DFT results

Ti9In2Pd16 (Cm) (close pair) was studied in r2SCAN meta-GGA, where its electronic DOS in a window of about ±0.4 eV centered on the Fermi energy equals 0.472 states/eV per atom and its pair interaction energy E_int (negative values indicate attraction) equals 0.796 eV.
Within DFT (PBEsol), Na replacing Ca (6-fold site) in Cu2Ca3 (P4/mbm, no. 127) (sublattice concentration 1/18) is found to have an electronic DOS in a window of about ±0.4 eV centered on the Fermi energy of 0.652 states/eV per atom.